First-principles data

Crystal  Space group  System  Method  Remark  Result
θ-Al2O3  C2/m  Si on Al's site next to Si on Al's site, charge +1, spin 1/2, on the Al site with 4 O at a mean 1.77 Å and the Al site with 4 O at a mean 1.77 Å, about Cs symmetry, nucleus: O with 2 Si at 1.73 Å and 1 Al at 1.88 Å, 1.73 Å from the atom with the most spin  PBEsol on HSE06 geometries  this charge is never the stable one  a_iso(¹⁷O) -169 MHz; anisotropic ¹⁷O hyperfine coupling constant b (A∥ = a + 2b) -17.4 MHz; eQV_zz/h at the ¹⁷O nucleus 4.75 MHz; net unpaired spin inside the atomic Voronoi polyhedron 0.121 electrons
monoclinic HfO2  P21/c  La on Hf's site next to interstitial Cu, charge +1, spin 1/2, about C1 symmetry, nucleus: O with 1 Cu at 1.91 Å, 2 Hf at 2.14 to 2.15 Å and 1 La at 2.42 Å, 1.91 Å from the atom with the most spin  HSE06  -  a_iso(¹⁷O) -29.8 MHz; anisotropic ¹⁷O hyperfine coupling constant b (A∥ = a + 2b) -16.5 MHz; net unpaired spin inside the atomic Voronoi polyhedron 0.091 electrons; s-projected spin magnetization within the atom's PAW sphere 0.004 electrons; p-orbital spin population in the atom's PAW sphere 0.077 electrons